Calculated properties

[PBEsol on HSE06 geometries] 4H-SiC (space group P63mc), C on Si's site next to S on C's site, 4H polytype, charge +1, spin 1/2, on the hexagonal site of C and the quasi-cubic site of Si, about Cs symmetry, nucleus: C with 4 Si at 1.88 to 1.90 Å, 4.38 Å from the atom with the most spin: isotropic ¹³C hyperfine coupling constant = 18.7 MHz, b(¹³C) (where A∥ = a + 2b) = 1.50 MHz, Voronoi atomic spin population ρ = 0.016 electrons